Calculated properties

cleavage of the Si–N bond of the silicon nitride cluster model SiF3-NHSiH3 by HF in aqueous solution, microsolvated by 2 extra waters, 1 mol/L etchant, associative route by LC-ωPBE-D3(BJ)/SMD//B3LYP-D4 (remark: this method missed its lab check) => Gibbs free energy of the product complex relative to the separated reactants at 25 °C -56.2 kJ mol⁻¹
Si–N bond cleavage in the silicon nitride cluster model Si(NHSiH3)(OH)2-NHSiH3 by F⁻ with NH4⁺ in aqueous solution, associative mechanism, 3 additional explicit waters, preformed etchant complex at 1 mol/L by PBE0-D3(BJ)/SMD//B3LYP-D4 (remark: this method missed its lab check) => Gibbs free energy of the product complex relative to the separated reactants at 25 °C -10.9 kJ mol⁻¹
silicon nitride wet-etch step in which water, aided by NH3, cleaves the Si-N bond of the model cluster Si(NH2)F2-N(SiH3)2 in aqueous solution, microsolvated by 3 extra waters, 1 mol/L etchant, associative route by r²SCAN-D4/SMD//B3LYP-D4 (remark: this method missed its lab check) => Gibbs free energy of the product complex relative to the separated reactants at 25 °C -60.6 kJ mol⁻¹
aqueous cleavage of the Si-O bond of SiF-O at a corner of the cage Si4O6, whose other corners bear H (a cluster model of SiO2) by water (helped by H3PO4), microsolvated by 3 extra waters, 1 mol/L etchant, associative route by r²SCAN-D4/SMD//B3LYP-D4 (remark: this method missed its lab check) => Gibbs free energy of the product complex relative to the separated reactants at 25 °C -74.2 kJ mol⁻¹